First-principles data

- bare NiAl(110), ordered monolayer of the alkyne C8H6 (R-C≡CH → RCC* + ½ H2, R = phenyl): optB88-vdW on rev-vdW-DF2 geometries (remark: this kind of calculation missed its lab check) optimal packing density in terms of energy per molecule, comparing 3.46 and 4.33 4.33 molecules/nm²
- bare rutile TiO2(110), ordered monolayer of the phosphonic acid C11H25O4P (R-PO(OH)2 → RPO3H* + H*, R = 11-hydroxyundecyl, H* on a surface anion): rev-vdW-DF2 (remark: this kind of calculation missed its lab check; sensitive to the slab's thickness; at one density or more, not every molecule is bonded to the surface; at one density or more, protons moved, so the layer isn't quite the equation's product) packing density with the lowest energy per molecule among 2.61, 3.49 and 5.23 2.61 molecules/nm²
- Al(111) (clean surface), ordered monolayer of the phosphonic acid C12H11O3P (R-PO(OH)2 → RPO3H* + ½ H2, R = biphenyl-4-yl): BEEF-vdW on rev-vdW-DF2 geometries (remark: this kind of calculation missed its lab check; at one density or more, a proton has passed between the heads, so the equation gives their average form) packing density with the lowest energy per molecule among 3.63, 4.15 and 4.84 3.63 molecules/nm²
- Ru(0001) (clean surface), ordered monolayer of the carboxylic acid C12H25NO2 (R-COOH → RCOO* + ½ H2, R = 11-aminoundecyl): BEEF-vdW on rev-vdW-DF2 geometries (remark: this kind of calculation missed its lab check) packing density with the lowest energy per molecule among 3.97, 4.54 and 5.29 5.29 molecules/nm²